DFT (PBEsol) run on HfMoN₂ (P-6m2), +0.5% biaxial strain in the (11-20) plane finished: ε_⊥ (normal to the (11-20) plane) = -0.441 %
r2SCAN meta-GGA run on Y₂ScGaN₄ (R-3m) finished: hole effective mass (harmonic mean over directions) = 0.595 mₑ
rev-vdW-DF2 run on Al3Ga5N8 (Pmm2) finished: conduction-band effective mass = 0.22 mₑ
PET-MAD-S 1.6 (machine-learned potential) run on TaSi₄C₅ (Imm2) finished: formation energy per atom = -0.2 eV atom⁻¹
DFT (PBE) run on In₃BN₄ (Pm) finished: cell volume per atom = 13 Å^3/atom
PBE+U run on LiMnVF₆ (P321) finished: cell parameter a = 8.861 Å, unit-cell parameter c = 4.727 Å [measured: a = 8.7, c = 4.651 Å (trigonal, LiMnGaF6 type)]
MACE-MPA-0 (machine-learned potential) run on AuPb4 (Ccce) finished: lowest zone-centre optic mode frequency (negative when imaginary) = 17.23 cm⁻¹
PBE+D3 run on InAgP₂O₆ (C2) finished: formation energy per atom = -1.5 eV atom⁻¹
MS2 run on PbSe (Fm-3m), on the lattice of PbS finished: bulk elastic modulus = 81 GPa [measured: unstrained PbSe (cubic, Fm-3m): bulk modulus 54 GPa (from single-crystal elastic constants)]
DFT (PBE) run on C15 NbCo₂ (Fd-3m), +1% biaxial strain in the (001) plane finished: calculated density = 9.137 g/cc, mean NN distance = 2.507 Å, d_min(Nb–first shell) = 2.769 Å, longest Nb–neighbour distance in the first coordination sphere = 2.920 Å, ε_⊥ (normal to the (001) plane) = -0.930 %
DFT (PBEsol) run on ZrSiC₂ (R3m), +3.6% biaxial strain in the (0001) plane, other dimensions held finished: strain-induced change in total energy = 36.03 meV atom⁻¹, mean in-plane stress (negative in compression) = 11.52 GPa
EAM (force field) run on NiCu₅ (C2/m), -0.75% biaxial strain in the (001) plane finished: strain-induced change in total energy = 1.223 meV atom⁻¹, mean in-plane stress (negative in compression) = -2.261 GPa
DFT (PBEsol) run on ScInGaN₃ (Cm), -1.6% biaxial strain in the (100) plane finished: cell parameter a = 12.39 Å, b = 3.338 Å, unit-cell parameter c = 7.943 Å, calculated density = 5.631 g/cc, mean NN distance = 2.016 Å, d_min(Ga–first shell) = 1.926 Å
HSE06 hybrid DFT run on ordered Si₀.₅Ge₀.₂₅Sn₀.₂₅ (P-4m2), +2.4% biaxial strain in the (001) plane finished: calculated smallest valence-to-conduction band gap at the same k-point = 0.538 eV
DFT (PBEsol) run on HfSnSi₂O₈ (I-4m2), -1.5% biaxial strain in the (001) plane, other dimensions held finished: mean in-plane stress (negative in compression) = -7.732 GPa
B3LYP run on TiO2 (Pnma) finished: calculated smallest valence-to-conduction band gap at the same k-point = 5.150 eV [measured: TiO2 (anatase, I41/amd): smallest direct gap 3.5 eV]
PET-OMat-S (machine-learned potential) run on TiCo (Pm-3m), -0.75% biaxial strain in the (001) plane (remark: without LO-TO splitting) finished: maximum zone-center phonon frequency (no LO-TO splitting) = 223 cm⁻¹
DFT (PBEsol) run on LiCu3O2 (R-3m) finished: C33 = 112.9 GPa, C44 = 9.50 GPa, ν (Hill average) = 0.456, polycrystalline longitudinal sound velocity = 4.580 km/s, polycrystalline shear wave velocity = 1.299 km/s, Debye temperature from elastic wave velocities = 190.4 K
DFT (PBE) run on In₂GaAlO₆ (P-6m2) (remark: without LO-TO splitting) finished: maximum zone-center phonon frequency (no LO-TO splitting) = 694 cm⁻¹
DFT (PBE) run on Ni2GaGe3 (C2221) finished: highest spin moment of any atom = 0.000 μ_B
DFT (PBEsol) run on Hf₄Sn₂CN (P-3m1), on the lattice of Ti4Sn2CN finished: mean NN distance = 2.333 Å, average Hf-site bond length (3 nearest neighbors) = 2.167 Å
DFT (PBE) run on MgZrO₃ (Cm) finished: average Mg-site bond length (7 nearest neighbors) = 2.350 Å
SevenNet-l3i5 (machine-learned potential) run on InGa2AlO6 (Cm) finished: cell volume per atom = 12 Å^3/atom
DFT (PBEsol) run on AgIn (R-3m) finished: near-Fermi-level density of states (DOS, window half-width ≈ 0.2 eV) = 0.362 states/eV per atom, Fermi velocity averaged over the Fermi surface = 11.55 10⁵ m/s, ΔE relative to P4/mmm = 4.64 meV atom⁻¹